Calculated properties

HSE06 run on hexagonal La2O3 [P-3m1], Al on La's site next to Y on La's site, charge -1, spin 1/2, about Cs symmetry, nucleus: La with 7 O at 2.34 to 2.74 Å, 3.98 Å from the atom with the most spin, mean of 2 alike (remark: the isotropic part lacks core polarization) finished: ¹³⁹La isotropic hyperfine coupling constant = 21.4 MHz, anisotropic ¹³⁹La hyperfine coupling constant b (A∥ = a + 2b) = -0.39 MHz
DD-PBE0 on HSE06 geometries run on HfSiO4 [I41/amd], La on Hf's site, charge 0, spin 1/2, about C1 symmetry, nucleus: La with 8 O at 2.30 to 2.48 Å, part of the defect, 4.85 Å from the atom with the most spin (remark: the defect's images may have set the spin's place; the isotropic part lacks core polarization) finished: ¹³⁹La isotropic hyperfine coupling constant = 12.4 MHz, anisotropic ¹³⁹La hyperfine coupling constant b (A∥ = a + 2b) = 7.47 MHz
PBEsol on HSE06 geometries run on monoclinic ZrO2 [P21/c], La on Zr's site next to La on Zr's site, charge -1, spin 1/2, about C1 symmetry, nucleus: La with 7 O at 2.21 to 2.54 Å, part of the defect, 2.54 Å from the atom with the most spin (remark: this charge is never the stable one; the isotropic part lacks core polarization) finished: ¹³⁹La isotropic hyperfine coupling constant = 15.4 MHz, anisotropic ¹³⁹La hyperfine coupling constant b (A∥ = a + 2b) = 17.1 MHz
DD-PBE0 on HSE06 geometries run on α-aluminum oxide [R-3c], Ca_Al–La_Al, charge 0, spin 1/2, about C1 symmetry, nucleus: La with 10 O at 2.14 to 2.99 Å, part of the defect, 4.09 Å from the atom with the most spin (remark: the isotropic part lacks core polarization) finished: ¹³⁹La isotropic hyperfine coupling constant = 71.3 MHz, anisotropic ¹³⁹La hyperfine coupling constant b (A∥ = a + 2b) = 50.8 MHz
PBEsol on HSE06 geometries run on ferroelectric orthorhombic hafnia, F_O–La_Hf, charge -1, spin 1/2, on the O site with 3 Hf at a mean 2.10 Å, about C1 symmetry, nucleus: La with 7 O at 2.20 to 2.77 Å and 1 F at 2.47 Å, part of the defect, 3.82 Å from the atom with the most spin (remark: hardly checked against measurements for such a metal; this charge is never the stable one; the electron may be partly the host's own; the isotropic part lacks core polarization) finished: ¹³⁹La isotropic hyperfine coupling constant = 3.33 MHz, anisotropic ¹³⁹La hyperfine coupling constant b (A∥ = a + 2b) = 0.92 MHz